First-principles data

Neutral interstitial Li in triclinic Sn6GeSi5 (No. 1) (24-atom cell) was studied in DFT-r2SCAN, where its calculated highest occupied to lowest unoccupied eigenvalue gap equals 0.000 eV.

A Mn-on-Si substitution in monoclinic Ge5Si (No. 4) (1 in 4) was studied in DFT-r2SCAN, where its calculated highest occupied to lowest unoccupied eigenvalue gap equals 0.000 eV.

Within DFT-HSE06, Ge substituting for Bi (site 1 of 2) in ScBi2AlO6 (R3) (1 in 6) is found to have a calculated highest occupied to lowest unoccupied eigenvalue gap of 1.372 eV, a total magnetization of the cell of 1 Bohr magnetons and a largest on-site spin moment of 0.341 Bohr magnetons.

Within HSEsol, a N-on-O substitution (next to 1 Si and 2 Ti) in orthorhombic TiSiO4 (No. 65) (1 in 16) is found to have a calculated highest occupied to lowest unoccupied eigenvalue gap of 1.650 eV, a total magnetization of the cell of 1 Bohr magnetons and a largest on-site spin moment of 0.529 Bohr magnetons.

rhombohedral Al2NP (No. 160) was studied in DFT (LDA), where its calculated highest occupied to lowest unoccupied eigenvalue gap equals 0.000 eV and its calculated largest spacing between adjacent energy levels near the Fermi level equals 0.294 eV.

Within PBE+D3, CdHg3Te4 (P-43m) is found to have a calculated highest occupied to lowest unoccupied eigenvalue gap of 0.000 eV.

Within DFT (LDA), P substituting for Si (site 6 of 7) in GeSi7 (R3m) (1 in 28) is found to have a calculated highest occupied to lowest unoccupied eigenvalue gap of 0.000 eV and a calculated largest spacing between adjacent energy levels near the Fermi level of 0.230 eV.

Within AM05, an As-on-S substitution (site 1 of 4) in rhombohedral Cd2Zn3S4Se (No. 160) (25% As) is found to have a calculated highest occupied to lowest unoccupied eigenvalue gap of 0.000 eV.